Computed values

Cd2MgTe3 in Cc, #9 by HSE06 -> ΔE_f -0.73 eV/atom